{"compound": "Sr₂IrPt₃In₄", "space_group": "P4̄m2", "method": "r2SCAN+D3(BJ)+SOC", "calculated band gap Eg [eV]": 0.00}
{"compound": "Cr₇Ir", "space_group": "P4/mmm", "method": "DFT-r2SCAN", "remark": "doubtful", "average volume per atom [Å3/atom]": 13.3}
{"compound": "MgCd₂Zn₂O₅", "space_group": "I4̄m2", "method": "DFT-PBEsol", "incompressibility [GPa]": 123}
{"compound": "Fe₂Co₃Zn", "space_group": "P3̄m1", "method": "DFT-PBEsol", "DOS within ~0.4 eV of EF [states/eV per atom]": 0.589, "spin polarization near EF [%]": -23.46, "highest spin magnetic moment among all atomic sites [μ_B]": 2.678}
{"compound": "GaB₄As₃PSb", "space_group": "P1", "system": "at 3 GPa", "method": "DFT-r2SCAN", "remark": "doubtful", "electron band mass [mₑ]": 0.30}
{"compound": "GaCoF₆", "space_group": "R3̄", "method": "RPA@r2SCAN", "formation enthalpy [eV/atom]": -2.38}
{"compound": "Ta₂Nb₅", "space_group": "I4/mmm", "system": "-1% biaxial strain in the (001) plane", "method": "DFT-r2SCAN", "a [Å]": 3.268, "c-axis length [Å]": 23.39, "theoretical density [g cm⁻³]": 10.99, "average nearest-neighbor distance [Å]": 2.847, "minimum first-shell coordination distance d_min of Nb [Å]": 2.843, "distance from Nb to its farthest first-shell neighbor [Å]": 2.852}
{"compound": "Li2AgF3", "space_group": "P-3m1", "system": "at 1.5 GPa", "method": "DFT-HSE06", "electron band mass [mₑ]": 1.14}
{"compound": "Li₂MgHgF₆", "space_group": "P4/mmm", "method": "PET-MAD-S 1.6+D3(BJ) (machine-learned potential)", "lowest zone-centre optic mode frequency (negative when imaginary) [cm^-1]": -265.7}
{"compound": "Sc₂Cr₂CSi₂", "space_group": "C2/m", "system": "at 4 GPa", "method": "DFT-PBEsol", "DOS within ~0.2 eV of EF [states/eV per atom]": 0.374}
{"compound": "Mg₄TaAg₅", "space_group": "P4/mmm", "method": "TM", "remark": "doubtful: it relaxed to a cell whose proportions differ from the given one's by over 8%", "calculated band gap Eg [eV]": 0.00}
{"compound": "InAl3SbAs3", "space_group": "P3m1", "system": "+2% biaxial strain in the (0001) plane, other dimensions held", "method": "DFT-PBEsol", "E_strain [meV atom⁻¹]": 9.127, "half-trace of the in-plane stress tensor (compression negative) [GPa]": 2.744}
{"compound": "Zn₂SnSiBi₄", "space_group": "I4̄", "method": "DFT-r2SCAN", "DOS within ~0.2 eV of EF [states/eV per atom]": 0.041}
{"compound": "Fe₂Si", "space_group": "P6̄2m", "method": "DFT (LDA)", "calculated band gap Eg [eV]": 0.00}
{"compound": "Tl2PbBr4", "space_group": "C2/m", "system": "-2.4% uniaxial strain along [100]", "method": "GLLB-SC", "calculated direct gap Eg,dir [eV]": 3.938}
{"compound": "CaFeNiSi₂", "space_group": "I4̄m2", "system": "-1% biaxial strain in the (001) plane", "method": "DFT-r2SCAN", "strain along the (001) plane normal [%]": 0.794}